## Ga4Ni13Sc6 (space group Im-3m)
r2SCAN results
colour CIELAB (L*): 82
colour CIELAB (a*): 2
colour CIELAB (b*): 4
colour CIELAB (C*): 4

## AuCaSrBa2 (space group P4/mmm)
r2SCAN results
quadrupole coupling size (Sr): 49.4 MHz
highest NQR line (Sr): 8.24 MHz
field gradient Vzz (Ca): 0.00 ×10²¹ V/m²

## Mg2Pt9Sn (space group P4/mmm)
HSE06 results
theoretical band gap: 0.00 eV

## Ca4GeN4 (space group P21/c)
r2SCAN results
mean Bader basin volume (Ca): 13.2 Å³
mean Bader basin volume (Ge): 9.8 Å³
mean Bader basin volume (N): 18.9 Å³

## TmCoSi2 (space group Cmcm)
r2SCAN results
permittivity at 633 nm (ε1): 0.74
permittivity at 633 nm (ε2): 11

## GaZrY2N (space group P4/mmm)
r2SCAN results
mean Bader basin volume (Y): 16.3 Å³
mean Bader basin volume (Zr): 19.6 Å³
mean Bader basin volume (Ga): 33.7 Å³
mean Bader basin volume (N): 14.0 Å³

## Sc5Zn2Sb (space group I4/mcm)
r2SCAN results
unscreened plasma energy of free electrons: 1.81 eV
least unscreened plasma energy over polarisations: 1.65 eV
lowest plasmon: 14.32 eV
plasmonic quality −ε1/ε2 at 633 nm: 0.35
sunlight absorbed by an opaque piece: 46 %
daylight through a 10 nm film: 40 %

## Cd(NH3)2I2 (space group C2/m)
r²SCAN with spin–orbit coupling results
valence spin splitting: 0.00 meV
valence spin splitting coefficient α: 0.00 eV Å
conduction spin splitting: 0.00 meV
conduction spin splitting coefficient α: 0.00 eV Å

## SrCo2(HAsO4)(AsO4)(OH)·H2O (space group P21/c)
r²SCAN+U results
field gradient Vzz (Sr): -3.02 ×10²¹ V/m²
field gradient's asymmetry (Sr): 0.82
quadrupole coupling size (Sr): 22.3 MHz
highest NQR line (Sr): 3.50 MHz

## CoSmSb2 (space group P4/nmm)
r2SCAN results
nearest neighbours (Co–Sb): 2.55 Å
nearest neighbours (Sb–Sb): 3.08 Å
nearest neighbours (Sm–Co): 3.18 Å

## ordered Zr0.5Ti0.5Zn2 (space group F-43m)
r2SCAN results
formation energy: -0.34 eV/atom

## Fe2MoV3 (space group Cmmm)
r2SCAN results
formation energy: -0.07 eV/atom

## Mg3Fe4V6O24 (space group P-1)
r²SCAN+U results
mean electron effective mass: 28.00 m_e

## AlCsP2SeS6 (space group C2)
r²SCAN+rVV10 shifted to the HSE06 gap results
onset of direct absorption at 1 per μm: 3.63 eV
theoretical onset above band gap: 0.09 eV
onset of direct absorption at 10 per μm: 3.82 eV
direct absorption at 589 nm: 0.00 per μm
efficiency of an ideal solar cell 0.5 μm thick by direct absorption: 0.8 %

## Ga5Co6Fe (space group Cmmm)
r2SCAN results
elastic constant (C11): 340 GPa
elastic constant (C12): 64.0 GPa
elastic constant (C13): 135 GPa
elastic constant (C22): 333 GPa
elastic constant (C23): 133 GPa
elastic constant (C33): 295 GPa

## In2Y5O2 (space group Imma)
r2SCAN results
resistivity times mean free path along worst axis: 55.4 ×10⁻¹⁶ Ω m²

## MnK3Cs3Br8 (space group R-3m)
r²SCAN+U+rVV10 results
net magnetic moment: 0.33 μB/atom

## ReKCs2O4 (space group I-4)
r²SCAN shifted to the HSE06 gap results
refractive index at long wavelengths: 1.87
electronic permittivity: 3.51
refractive index at 589 nm: 1.93
birefringence at long wavelengths: 0.061
birefringence at 589 nm: 0.056
Abbe number: 19

## Cr2Mo3V7 (space group I4/mmm)
r2SCAN results
absorption of a small sphere in water (400 to 700 nm): 9.4 μm²/μm³
absorption of a small sphere in water (700 to 1350 nm): 4.3 μm²/μm³

## Hf6N (space group P-31c)
r2SCAN results
shear modulus: 71.6 GPa
Young's modulus: 182 GPa
Poisson ratio: 0.27
density: 13.1 g/cm³
hydrostatic bulk modulus: 133 GPa
universal anisotropy index: 0.20

## Pt2LaGe3 (space group I4/mmm)
r2SCAN results
mean Bader charge (La): 1.63 e
mean Bader charge (Pt): -1.07 e
mean Bader charge (Ge): 0.17 e

## Ni6ScAs4 (space group P-6m2)
r2SCAN results
states at the Fermi level per eV per atom of its element (Sc 3d): 0.49
states at the Fermi level per eV per atom of its element (Ni 3d): 0.50
states at the Fermi level per eV per atom of its element (As 4s): 0.062
states at the Fermi level per eV per atom of its element (As 4p): 0.29

## ScBaKF6 (space group P-31c)
r2SCAN results
volume: 18.7 Å³/atom

## TlAuNpTe3 (space group P21/m)
r²SCAN+rVV10 results
nearest neighbours (Au–Te): 2.77 Å
nearest neighbours (Np–Te): 3.06 Å
nearest neighbours (Tl–Te): 3.43 Å

## AgNi9Ta2 (space group P4/mmm)
r2SCAN results
electrons per atom (filled shells, Ta 5d): 4.1
band centre from the Fermi level (filled shells, Ta 5d): -3.66 eV
electrons per atom (filled shells, Ni 3d): 8.8
band centre from the Fermi level (filled shells, Ni 3d): -2.10 eV
electrons per atom (filled shells, Ag 4d): 9.8
band centre from the Fermi level (filled shells, Ag 4d): -5.11 eV

## C13H10CdFNO5 (space group P-1)
r²SCAN+rVV10 results
elastic constant (C24): -2.4 GPa
elastic constant (C25): -2.3 GPa
elastic constant (C26): 1.7 GPa
elastic constant (C34): -3.1 GPa
elastic constant (C35): -2.0 GPa
elastic constant (C36): 0.9 GPa

## alpha-OsP4 (space group P21/c)
r2SCAN results
elastic constant (C11): 292 GPa
elastic constant (C12): 107 GPa
elastic constant (C13): 118 GPa
elastic constant (C22): 302 GPa
elastic constant (C23): 112 GPa
elastic constant (C33): 325 GPa

## K2IF5 (space group P-1)
r2SCAN results
energy above hull: 37 meV/atom
cohesive energy: 3.15 eV/atom
density: 3.20 g/cm³
formation energy with spin-orbit coupling: -2.235 eV/atom

## Au2MgSr2 (space group Immm)
r2SCAN results
resistivity times mean free path along worst axis: 22.3 ×10⁻¹⁶ Ω m²

## InCoTi (space group P-62m)
r2SCAN results
permittivity at 633 nm (ε1): 3.7
permittivity at 633 nm (ε2): 30

## Ni4LuAs2 (space group P42/mnm)
r2SCAN results
reflectance (450 nm): 44 %
reflectance (550 nm): 46 %
reflectance (633 nm): 52 %
reflectance (650 nm): 52 %

## ZnPt2Pd4 (space group C2/m)
r2SCAN results
nearest neighbours (Pd–Pt): 2.72 Å
nearest neighbours (Pd–Pd): 2.73 Å
nearest neighbours (Pd–Zn): 2.73 Å